DFT results

Within r2SCAN, a Co_Cu center in tetragonal CuAl7 in #123 (1 in 4) is found to have a density of electronic states g(E) within roughly 0.4 eV on either side of the Fermi level of 0.357 states/eV per atom.
A neutral O interstitial in ScHfPd4Ga2 in P-6m2 (32-atom cell) was studied in TASK, where its density of electronic states g(E) within roughly 0.4 eV on either side of the Fermi level equals 0.444 states/eV per atom.